Simulation summary

a single Cu adatom on Cu(100) with Mg in a quarter of its top layer by r2SCAN+rVV10 (remark: this method missed its lab check on metal adatoms; the adatom is metastable, as it's lower once it enters or rearranges the surface; the added element's arrangement is assumed) => energy of adsorption from the free atom (negative for stable adsorption) -3.338 eV
lone copper adatom on a pseudomorphic Rh monolayer film on Ru(0001) by r2SCAN+rVV10 (remark: this method missed its lab check on metal adatoms; the added element's arrangement is assumed) => energy of adsorption from the free atom (negative for stable adsorption) -3.406 eV